{"compound": "amorphous In-Ga-Zn-O (In:Ga:Zn = 2:1:3)", "system": "O atom (bonded to 1 In, 1 Ga and 1 Zn; 3.35 Å from the defect) at interstitial H (charge +1; as a hydroxyl; nearest metals Ga at 2.4 Å, In at 2.6 Å, In at 2.7 Å, In at 2.8 Å and In at 3.1 Å)", "method": "LAK on r2SCAN geometries", "remark": "such values missed their lab check; a learned potential made the glass", "quadrupole coupling C_Q of ¹⁷O [MHz]": 4.65}
{"compound": "glassy InGaZnO4", "system": "O atom (bonded to 1 In and 3 Ga; 3.05 Å from the defect) at an O vacancy holding one H (charge -1; as H on metal; the missing O was bonded to 2 Ga and 1 Zn; nearest metals Zn at 1.6 Å, Ga at 1.8 Å, Ga at 1.9 Å, Zn at 3.2 Å and In at 3.3 Å)", "method": "r²SCAN", "remark": "such values missed their lab check; a learned potential made the glass; it may ionize in a larger cell; metals trap two of the electrons, and in HSE06 such forms are almost never as stable as charge +1", "quadrupole coupling C_Q of ¹⁷O [MHz]": 3.16, "field-gradient asymmetry η": 0.85}
{"compound": "amorphous In-Ga-Zn oxide (In:Ga:Zn = 1:3:2)", "system": "O atom (bonded to 2 In, 1 Ga and 1 Zn at 1.86 to 2.39 Å), defect-free, quenched sample 2", "method": "HSE06 on r2SCAN geometries", "remark": "such values missed their lab check; a learned potential made the glass", "quadrupole coupling C_Q of ¹⁷O [MHz]": -2.65}
{"compound": "amorphous In-Ga-Zn oxide (In:Ga:Zn = 3:1:1)", "system": "O atom (bonded to 2 In and 2 Zn; to 2 In and 1 Zn without the defect; 3.25 Å from the defect) at an O vacancy holding one H (charge -1; as H on metal; the missing O was bonded to 2 In and 1 Zn; nearest metals In at 1.6 Å, In at 2.1 Å, In at 2.2 Å, Zn at 2.6 Å and Zn at 3.1 Å)", "method": "r²SCAN", "remark": "such values missed their lab check; a learned potential made the glass; it may ionize in a larger cell; metals trap two of the electrons, and in HSE06 such forms are almost never as stable as charge +1", "quadrupole coupling C_Q of ¹⁷O [MHz]": 2.22, "field-gradient asymmetry η": 0.35}